First-principles data

C-type O₃Y₂, Ca_Y–Hᵢ complex, charge -1, spin 1/2, on the Y site with 6 O at a mean 2.28 Å, about C1 symmetry, nucleus: Ca with 6 O at 2.36 to 2.38 Å, part of the defect, 4.15 Å from the atom with the most spin | PBEsol on HSE06 geometries (remark: this charge is never the stable one) | quadrupole coupling eQVzz/h of ⁴³Ca: -3.56 MHz | net spin on the atom (in its Voronoi cell): 0.005 electrons
monoclinic HfO₂ (P2₁/c, No. 14), Ca_Hf–W_Hf complex, charge +1, spin 1/2, about C1 symmetry, nucleus: Ca with 7 O at 2.22 to 2.43 Å, part of the defect, 2.27 Å from the atom with the most spin | PBEsol on HSE06 geometries (remark: this charge is never the stable one) | quadrupole coupling eQVzz/h of ⁴³Ca: -1.60 MHz | net spin on the atom (in its Voronoi cell): 0.000 electrons